Formula, Space group, System, Method, Remark, Result
fluorosilicate glass (SiOF) with 7 atomic percent fluorine (model composition Si36F8O68), -, "reaction Si-F + H2 → Si-H + HF of one molecule with one Si-F bond, at one 1.58 Å bond picked as typical, with the attacked Si bonded to F at 1.58, O at 1.61, O at 1.61 and O at 1.61 Å, and the leaving F to 1 Si, with the molecule beside it, before it reacts", r²SCAN+rVV10, the glass is a bond-switching model, net charge on the attacked Si by Bader partitioning 3.28 e; net Bader charge on the departing F -0.84 e; net Bader charge on the reacting molecule's attacking H 0.00 e; net atomic charge of the transferred H from Bader analysis 0.01 e
a-In–Ga–Zn–O with cation ratio In:Ga:Zn = 2:1:1, -, "Ga atom (bonded to 4 O at 1.83 to 1.90 Å) (the higher in coupling of 2 such), defect-free, melt-quenched sample 7", HSE06 on r²SCAN geometries, such values missed their lab check; a learned potential made the glass, gallium-71 quadrupolar coupling C_Q 19.9 MHz
bare Rh(111) surface, -, "reaction NMe2* → MeN=CH2* + H* (ligand's decomposition on a metal; following HNMe2 → NMe2* + H), 0.99 nm² simulation cell", r²SCAN+rVV10, not checked against measurements; r2SCAN+rVV10's magnetism here may be an artefact, reaction energy ΔE -0.31 eV
gas-phase electron-impact dissociative ionization ZnI + e⁻ → I⁺ + Zn + 2e⁻, -, -, PBE0-D3(BJ)//ωB97X-D3(BJ), not checked against measurements, thermochemical threshold Eth(0 K) 11.57 eV
Al3Sc, Pm-3m, "free-standing 1.73 nm diameter [100] nanowire, 56 atoms per repeat, as Al42Sc14", r2SCAN meta-GGA, -, "fraction of bulk bonds broken in the ideal cut (bond cutoff 3.47 Å) 17 %; proportion of under-coordinated atoms in the unrelaxed, as-cut geometry 50 %"
gaseous CFI2, -, name: fluorodiiodomethyl radical, ωB97X-D3(BJ), -, Hirshfeld charge of the carbon atom -0.05 e; Hirshfeld charge of the fluorine atom -0.06 e; charge on each iodine atom by Hirshfeld partitioning 0.05 e; spin population (Hirshfeld) of the carbon atom 0.62; spin population (Hirshfeld) of the fluorine atom 0.11; Hirshfeld spin population on each I atom 0.14
clean Ag(111) surface after uptake of 4.6 Cl atoms/nm², -, in-plane supercell area: 0.86 nm2, rev-vdW-DF2//r²SCAN+rVV10, r2SCAN+rVV10 missed its lab check on level shifts, work function Φ 5.92 eV; work function shift with respect to the unmodified surface 1.18 eV
Re_Mo–H_ad complex in free-standing monolayer 2H-MoS2, -, -, HSE06 hybrid DFT, -, stable charge state at midgap Fermi level 0.00 e; highest thermodynamically stable charge state 2 e; most negative stable charge state 0.00 e
amorphous gallium zinc oxide with an atomic Ga:Zn ratio of 1:5, -, "O atom (neighbours Zn at 1.92 Å (which has 3 O), Zn at 1.97 Å (4 O), Zn at 2.13 Å (4 O), Zn at 2.18 Å (5 O); 2.4 Å from the defect) at an O vacancy (charge +1; the missing O was bonded to 1 Ga and 2 Zn; nearest metals Ga at 1.8 Å, Zn at 1.8 Å, Zn at 1.8 Å, Zn at 3.1 Å and Zn at 3.4 Å)", HSE06 on r²SCAN geometries, not checked against measurements; a learned potential made the glass; this form is never the stable one in HSE06, A_iso(¹⁷O) -47.0 MHz; principal ¹⁷O hyperfine coupling constant of smallest magnitude -37.1 MHz; ¹⁷O HFC tensor principal value of intermediate magnitude -37.2 MHz; largest-magnitude principal value of the ¹⁷O hyperfine tensor -66.5 MHz
baddeleyite-type hafnia, -, "Va_O-Ti_Hf, charge +1, spin 1/2, on the O site with 3 Hf at a mean 2.08 Å, about C1 symmetry, nucleus: Ti with 6 O at 1.96 to 2.28 Å, part of the defect and with the most spin", PBEsol on HSE06 geometries, -, ∫(ρ↑ − ρ↓) dV over the atom's Voronoi cell 0.747 electrons
a-In–Ga–Zn–O with cation ratio In:Ga:Zn = 3:1:1, -, "O atom (neighbours Ga at 1.87 Å (which has 4 O), Zn at 1.99 Å (4 O), In at 2.14 Å (6 O), In at 2.54 Å (6 O)), defect-free, melt-quenched sample 3, broadened by 1 eV, energy scale aligned to the experimental peak of ZnO", r²SCAN with half a core hole, such values missed their lab check; a learned potential made the glass, "O K-edge onset energy (σ = 0.25 Mb) 532.01 eV; centre of gravity of the oxygen K-edge X-ray absorption spectrum over 528–548 eV 538.89 eV; energy position of peak 1 of 4 in the O K-edge X-ray absorption near-edge structure 534.1 eV; O K-edge absorption peak energy (2nd of 4 peaks) 536.9 eV; E_peak (O K-edge absorption, peak 3 of 4) 538.6 eV; 4th peak energy in O K-XANES (of 4 peaks) 542.5 eV"
aqueous [Ag(NH3)(OH)] complex, -, "linear, S = 0", B3LYP-D4/C-PCM with 12 explicit outer waters, -, mean Ag–N(ammine) distance 2.129 Å; d_avg(Ag–OH) 2.113 Å; number of hydrogen bonds donated to outer-sphere water molecules 1; count of accepted hydrogen bonds from outer-sphere water 3
a-In–Ga–Zn–O with cation ratio In:Ga:Zn = 4:1:1, -, "O atom (bonded to 3 In and 1 Ga; 3.04 Å from the defect) at interstitial H (charge -1; as a hydroxyl; nearest metals Zn at 2.5 Å, In at 2.8 Å, In at 2.8 Å, Ga at 3.0 Å and Ga at 3.1 Å)", r2SCAN meta-GGA, "such values missed their lab check; a learned potential made the glass; it may ionize in a larger cell; metals trap two of the electrons, and in HSE06 such forms are almost never as stable as charge +1", ¹⁷O quadrupole coupling constant (C_Q) -2.02 MHz; ηQ 0.23
reaction Ti(CH3)2(Cp)* → Ti(CH3)2* + (Cp)* on Al-terminated Al3Ti(110), -, -, rev-vdW-DF2, this method puts whole depositions too far uphill, reaction energy with each species adsorbed separately 0.53 eV
the gas-phase reaction Ga(NMe2)2(OiPr) → Ga(NMe2)2 + OiPr, -, -, a collision-limit estimate on CCSD(T)//PBE0-D3(BJ), not checked against measurements, common logarithm of an upper bound on the high-pressure-limit rate constant in s⁻¹ at 200 °C -23.8; common logarithm of an upper bound on the high-pressure-limit rate constant in s⁻¹ at 300 °C -16.1; common logarithm of an upper bound on the high-pressure-limit rate constant in s⁻¹ at 400 °C -10.8
beta-gallium(III) oxide, -, "C_O, lowest formation energy configuration for each q", HSE06 hybrid DFT, not checked against measurements, (4+/0) thermodynamic transition level above the valence band edge 2.30 eV
"dissociative electron ionisation of an isolated CHBr molecule into CBr⁺, atomic hydrogen and 2 outgoing electrons", -, -, ωB97M-V//ωB97X-D3(BJ), a ground state's spin is unsure, thermochemical threshold Eth(0 K) 12.14 eV
gas-phase dissociative electron attachment e⁻ + Ir(OMe) → Ir + OCH3⁻, -, -, ωB97M-V//ωB97X-D3(BJ), not checked against measurements, thermochemical threshold Eth(0 K) 1.33 eV
clean GaAs(110), -, "intact adsorbed MoO2Cl2, 0.74 nm⁻² coverage", r²SCAN on r²SCAN+rVV10 geometries, -, adsorbate-induced VL shift vs. the surface before adsorption 0.39 eV
the reaction CH2ICHO* → CH2ICO* + H* on Ru(0001), -, -, harmonic transition-state theory on rev-vdW-DF2, this method missed its lab check on barriers; a reactant or product has no intact minimum; further bonds break past the saddle, "200 °C forward rate constant, log10(k/s⁻¹) 13.0; 300 °C forward rate constant, log10(k/s⁻¹) 13.1; 400 °C forward rate constant, log10(k/s⁻¹) 13.1; reactive sticking coefficient at 300 °C (log10) 0.0"
HCHO(ads) on NiSi(111) with Ni/Si termination, -, -, rev-vdW-DF2, this method missed its lab check on binding energies, harmonic Gibbs free energy of adsorption at 10 Pa and 200 °C -0.91 eV; harmonic Gibbs free energy of adsorption at 10 Pa and 300 °C -0.65 eV; harmonic Gibbs free energy of adsorption at 10 Pa and 400 °C -0.39 eV
"hydroxylated bixbyite In2O3(111), with 3.4 bridging OH per nm², after replacing 0.6 OH per nm² by Cl", -, 1.78 nm² cell, r²SCAN+rVV10, -, valence-band maximum (VBM) of the upper half-slab on the absolute vacuum scale -6.12 eV; E_LUMO − E_vac for the upper half of the slab -4.33 eV
SiH2(NHtBu)2 adsorbed on amorphous Al2O3 with 7.2 F per nm², -, molecularly adsorbed at 0.45 per nm², RPBE-D3//r²SCAN+rVV10, "not checked against measurements; one small patch, and a learned potential made the glass; the surface is metastable, as it has a lower form; a bond of the surface opens", "adsorption energy, negative when adsorption is favourable -1.98 eV"
wurtzite aluminum nitride, P63mc, "Sn_Al, q = -1, without phonon-carrier scattering, orientational average", HSE06 (partly with r²SCAN force constants) + T-matrix and Boltzmann transport, the same calculation in r2SCAN missed its lab check on dopants that give free carriers; the defect's scattering is probably a little low, 300 K lattice thermal conductivity at a defect density of 1E17 cm-3 336 W m-1 K-1; 300 K lattice thermal conductivity at a defect density of 1E18 cm-3 315 W m-1 K-1; 300 K lattice thermal conductivity at a defect density of 1E19 cm-3 234 W m-1 K-1; lattice thermal conductivity at 300 K for a defect concentration of 1 × 10²⁰ cm⁻³ 95.2 W m-1 K-1
AlH3(NMe3) adsorbed on bare Cu(111), -, "coverage 1.14 per nm², intact", r²SCAN+rVV10, "this method missed its lab check; at best metastable, as a reacted form is lower in r2SCAN+rVV10", "adsorption energy, negative when adsorption is favourable -1.93 eV"
clean InP(110) slab, -, "reaction Ga(CH3)3(g) → Ga(CH3)2* + CH3* (dissociative adsorption; Ga(CH3)2 goes to the P atom and CH3 to the In atom) at two bonded surface atoms (bare In and bare P), computational cell spanning 1.47 nm^2", r²SCAN+rVV10, not checked against measurements, energy change on reactant adsorption (adsorbed minus separated) -1.25 eV; energy of reaction from isolated reactants to product -1.26 eV
MgSiO3 with an amorphous structure, -, "reaction Si-O + HF → Si-F + H-O of one molecule with one Si-O bond, one site chosen for a low-lying TS, bond length 1.64 Å, attacked Si neighbors: 4 O, leaving O neighbors: 1 Si + 2 Mg, angles to the bond: 125°, 141°", r²SCAN+rVV10, a learned potential made the glass; the molecule splits at another bond first, computed Γ-point band gap of the product supercell 4.74 eV
germanium-I, -, "H_i-B_Ge, lowest formation energy configuration for each q", HSE06 hybrid DFT, -, "ΔEf (q = 0) at a hydrostatic volume change ΔV/V0 = -1.5% -70 meV; ΔEf (q = 0) at a hydrostatic volume change ΔV/V0 = +1.5% 67 meV; change in defect formation energy at -2% biaxial strain in the (001) plane, most favorable orientation, charge state 0 -128 meV; change in defect formation energy at +2% biaxial strain in the (001) plane, most favorable orientation, charge state 0 113 meV; E_form(ε = -1%) − E_form(ε = 0), uniaxial σ ∥ [110], q = 0, lowest-energy orientation -49 meV; E_form(ε = +1%) − E_form(ε = 0), uniaxial σ ∥ [110], q = 0, lowest-energy orientation 9 meV"
a-In–Ga–Zn–O with cation ratio In:Ga:Zn = 4:2:3, -, "O atom (neighbours Zn at 2.02 Å (which has 5 O), Zn at 2.04 Å (4 O), In at 2.17 Å (6 O), In at 2.21 Å (5 O)), defect-free, melt-quenched sample 3, broadened by 1 eV, energy scale aligned to the experimental peak of ZnO", r²SCAN with a full core hole, such values missed their lab check; a learned potential made the glass, "O K-edge onset energy (σ = 0.25 Mb) 531.73 eV; centre of gravity of the oxygen K-edge X-ray absorption spectrum over 528–548 eV 538.43 eV; energy position of peak 1 of 4 in the O K-edge X-ray absorption near-edge structure 533.5 eV; O K-edge absorption peak energy (2nd of 4 peaks) 537.0 eV; E_peak (O K-edge absorption, peak 3 of 4) 539.0 eV; 4th peak energy in O K-XANES (of 4 peaks) 542.0 eV"
gaseous SnCl4(NCMe), -, name: (acetonitrile)tetrachlorotin, ωB97X-D3(BJ), -, Hirshfeld charge of the tin atom 0.54 e; least positive Hirshfeld partial charge among the chlorine atoms -0.21 e; max. Hirshfeld charge on one Cl atom -0.17 e; Hirshfeld charge on the acetonitrile ligand 0.17 e
polar orthorhombic (Pca21) Hf0.5Zr0.5O2 with Sc on 6.25% of the cation sites and compensating vacancies on 1.56% of the O sites, -, "(111) film at -3% biaxial strain, one quasi-random Hf15Zr15Sc2O63 cell, lowest unconstrained path found for polarization reversal in 32 formula units", HSE06 on r²SCAN+rVV10 geometries, not checked against measurements; the path passes a structure below both polar states; its saddle is one of uniform reversal, ferroelectric switching barrier 8.1 meV per formula unit
Rh_Ru in a-Ru70Ta30, -, mean of the per-site values, r2SCAN meta-GGA, not checked against measurements; a learned potential made the glass, "ΔE_sub, reference: bulk Rh, bulk Ru -0.28 eV"